{"compound": "orthorhombic K₂Ca₂IBr₅", "space_group": "No. 38", "method": "r2SCAN", "formation energy [eV per atom]": -2.25}
{"compound": "monoclinic CuC₄N₂H₄Cl₂", "space_group": "No. 12", "system": "at 3 GPa", "method": "rVV10", "largest spin moment on one atom [μB]": 0.539}
{"compound": "tetragonal Ba₂RuSnO₆ (barium ruthenium tin oxide)", "space_group": "No. 123", "method": "r2SCAN", "density of states within about 0.2 eV of the Fermi level [states/eV per atom]": 0.197}
{"compound": "In3Ga5As8", "space_group": "P3m1", "system": "on the lattice of In3Ga5Sb8", "method": "N12-SX", "theoretical band gap [eV]": 0.00}